DFT results

We ran WC on Ge2Si (I-4m2) and found that its theoretical bandgap energy is 0.43 eV.
When MnAsS4 (C2/m) is calculated with LDA, the electronic density of states near the Fermi level (within about 0.2 eV) is 0.189 states/eV per atom, the spin polarization near E_F is -25.20 %, the VRH shear modulus G is 29.63 GPa, the Young's modulus E in the Hill approximation is 73.78 GPa, the largest on-site spin moment is 2.538 μ_B and the Poisson's ratio ν_H in the Hill approximation is 0.245.
We ran GGA-PBEsol on InGa2Al2N5 (I-4m2) (remark: without LO-TO splitting) and found that its highest optical phonon frequency at Γ is 744 cm⁻¹.
When LaYAg2Te4 (P21) is calculated with N12, the directionally averaged hole effective mass (harmonic mean) is 0.467 mₑ and the mixing energy relative to YAgTe2 and LaAgTe2 in the P212121 structure is 4.711 meV/atom.
We ran GGA-PBEsol on Ag2TlPBr6 (R-3) and found that its θ_D from the mean sound velocity is 126.3 K.
We ran r²SCAN+SOC on Ru4RhAl5 (P4/m) and found that its volume per atom is 13.2 Å³/atom.
We ran AM05 on Sc2RuPt (P4/mmm) and found that its lowest optical phonon frequency at Γ (imaginary shown as negative) is 127.1 cm⁻¹.
When Zr3NbGa2C2 (P3m1) (constrained to the Zr3NbAl2C2 lattice) is calculated with GGA-PBEsol, the resistivity ρ at 300 K is 44.9 uOhm cm.
We ran r²SCAN on Rh10SnPb (C2/m) (-2% strain applied along the [100] axis) and found that its lattice parameter a is 7.629 Å, its length of lattice vector b is 7.877 Å, its c lattice constant is 6.207 Å, its theoretical density is 12.68 g/cm3, its avg. NN distance r_NN is 2.676 Å and its shortest center-to-vertex distance in the Rh coordination polyhedron is 2.617 Å.
We ran GGA-PBEsol on LaBiO2Te (I4mm) and found that its volume per atom is 20.6 Å³/atom.
We ran DD-RSH-CAM on Hf2TiSiC4 (P3m1) and found that its theoretical bandgap energy is 1.50 eV.
When CdY3N (Pmmm) is calculated with GGA-PBEsol, the B_0 is 71 GPa.
Experimentally, unstrained GeS2 (amorphous) has an optical gap of 3.07 eV (298 K, Tauc gap). We ran HSE12s on GeS2 (Fdd2) (-0.8% uniaxial strain along [010]) and found that its theoretical bandgap energy is 3.64 eV.
We ran HSE on Ta2NbWRu2 (Cmmm) (at p = 5 GPa) and found that its theoretical bandgap energy is 0.00 eV.
We ran HSE on Mg2SeTe (P3m1) (at p = 1.5 GPa) and found that its volume per atom is 28.8 Å³/atom.
When GeSe (Pnma) is measured, the formation enthalpy is -50.3 kJ/mol (298.15 K). We ran LAK on rock-salt GeSe (Fm-3m) and found that its formation enthalpy is -0.02 eV/atom.